DFT results

When a 4H-SiC crystal grown in hydrogen (10^−1 bar, 2100 °C, anion share 1) with Al incorporated at 10^20 cm⁻³ is calculated with VASP (PBEsol with hybrid band edges) (remark: hydrogen from H2 or its compound with the anion, whichever gives it the lower chemical potential), the log10 of the p-type carrier density in 1/cm³ is 17.60, the acceptor level EA is 0.354 eV, the log₁₀ solid solubility (cm⁻³) is 20.24 and the dopant supersaturation is -0.183 eV.
When the (100) surface of ThN2H2 [P21/m] is calculated with r2SCAN+rVV10, the surface energy σ is 0.62 J m⁻².
We ran r2SCAN+rVV10 on the (100) surface of Ba3PtO [Pnma] and found that its surface energy σ is 0.48 J m⁻².
When +1.9%-strained Ga2In2As3P is calculated with HSE with spin-orbit coupling, exact exchange interpolated by composition, the lowest indirect valley (X or L) energy above the direct valley is 0.537 eV.
We ran r2SCAN+rVV10 on the (10-11) surface of LiBaSb [P63/mmc] (remark: perhaps lowered by a distortion) and found that its surface energy σ is 0.68 J m⁻².
When tin(IV) oxide [P-31m] is calculated with r2SCAN+rVV10, the computed energy band gap is 1.56 eV. When SnO2 (phase not stated) is measured, the band gap is 3.6 eV (bulk, approximate).
We ran DD-r2SCANH with spin-orbit coupling on sodium bismuth tetrafluoride [P4/mmm] and found that its computed energy band gap is 6.53 eV.
We ran HSE06 defect energies with PBEsol corrections on CuAlO2 with Mg impurities at 10^17.5 cm⁻³, obtained under growth conditions of T = 1100 °C, anion share 0.8 and Cu share 1 (remark: in holes, at the solubility limit) and found that its doping limit in cm⁻³ (log10) is 17.69.
When Ta Σ5(210) with Si is calculated with our DFT code (PBE), the grain boundary segregation energy is -2.03 eV per solute, the embrittlement potency is -0.513 eV per solute, the E_seg of the least bound solute is -2.03 eV and the grain boundary expansion is 0.632 Å.
We ran PBE on Ru (10-12) twin with Al and Ge and found that its work of separation (WoS) is 4.69 J m⁻², its embrittlement potency is 0.791 eV per solute, its E_seg of the least bound solute is -1.09 eV and its grain boundary expansion is 0.784 Å.
When TbTh2Al6 [P6/mmm] is calculated with r2SCAN, the volumetric mass density is 6.29 g/cm³ and the D(EF) is 0.455 per eV per atom.
We ran VASP (PBEsol) on a crystal of Cu2O with potassium doping of 10^16.1 per cm³, thermally annealed at 650 °C following 1100 °C growth at anion share 1 under hydrogen at 10^−2 bar (remark: hydrogen from H2 or its compound with the anion, whichever gives it the lower chemical potential) and found that its log10 of the p-type carrier density in 1/cm³ is 20.81 and its acceptor level EA is 0.145 eV.
We ran our DFT code (PBEsol) on SiC: 4H-SiC with 2 C added, structure 9e2497 and found that its energy change from the start is 0.25 eV.
We ran PBEsol slabs in finite fields on iridium on BO2-terminated BaZrO3 strained by −1.5% with titanium incorporated at the dielectric surface and found that its equivalent oxide thickness (EOT) of the dielectric dead layer is 0.506 Å of SiO₂ and its equivalent oxide thickness (EOT) of the capacitor is 1.97 Å.
We ran HSE06+D3 on Pb4Sc16O19F18 [C2] and found that its computed Eg (direct) is 4.02 eV, its volumetric mass density is 5.23 g/cm³ and its formation energy with respect to competing phases is 58 meV atom⁻¹.
When cubic perovskite AgZnF3 is calculated with HSE06, the computed energy band gap is 3.79 eV.
When the (10-11) surface of BaRh2 [P6/mmm] is calculated with PBE, the surface energy σ is 0.76 J m⁻².
We ran r2SCAN on Zn2ScNbN4 [Pm] and found that its ΔHf is -0.96 eV/atom.
When the TiN/HfO2 (1.8 nm)/SiO2 (0.5 nm) stack with 1 Y in the cap plane, 3 N in the O plane and 4 W in the contact plane is calculated with PBE, the work of separation (WoS) is 6.72 J m⁻².
When titanium(III) oxyfluoride [P21/c] (treated as non-magnetic) is calculated with r2SCAN+D4, the ΔHf is -3.40 eV/atom.
We ran r2SCAN+rVV10 on ZrAlSb [P4/nmm] and found that its volumetric mass density is 6.07 g/cm³, its formation energy with respect to competing phases is 188 meV atom⁻¹, its E_coh is 4.63 eV/atom and its D(EF) is 0.59 per eV per atom.
When the (10-11) surface of AlB2-type plutonium diboride is calculated with PBE, the electron work function is 2.75 eV.
When HfSi2PoO8 [C2/m] is calculated with r2SCAN, the computed energy band gap is 3.38 eV.
We ran our DFT code (r2SCAN) on sodium-doped SnS with a dopant concentration of 10^19.1 cm⁻³, grown at 400 °C and anion share 1 and found that its log10 of the p-type carrier density in 1/cm³ is 19.81, its acceptor level EA is 0.00141 eV and its dopant supersaturation is -0.278 eV.
We ran PBE on lanthanum(III) hydride [Fm-3m] and found that its ΔHf is -0.57 eV/atom.
When the (0001) surface of thorium nitride fluoride [R-3m] is calculated with DD-RSH-CAM, with the vacuum from r2SCAN, the DD-RSH-CAM ionization potential is 5.10 eV and the E_vac − E_CBM (DD-RSH-CAM) is 1.17 eV.
When the (0001) surface of LiZr2Te3 [P63/mmc] is calculated with r2SCAN+rVV10, the electron work function is 2.81 eV.
When strained InP:Ca with N_Ca = 4×10¹³ cm⁻³ and ε = +0.6% is calculated with VASP (r2SCAN), the dopant binding energy EB is 28.9 meV and the ⟨r²⟩^(1/2) is 3.38 nm.
We ran r2SCAN on NaVO2(OH)2 [P212121] and found that its total magnetic moment per atom is 0.00 Bohr magnetons per atom.
We ran r2SCAN on YRe2BC [Cmcm] and found that its atomic volume is 13.7 Å³ per atom.
When InSe: monolayer InSe with 3 S added and 1 Se removed, structure 2ef9c7 is calculated with our DFT code (PBEsol), the energy change from the start is -1.97 eV.
We ran r2SCAN on primitive tetragonal YRh4B4 and found that its volumetric mass density is 8.64 g/cm³, its formation energy with respect to competing phases is 17 meV atom⁻¹, its E_coh is 6.27 eV/atom and its D(EF) is 0.47 per eV per atom.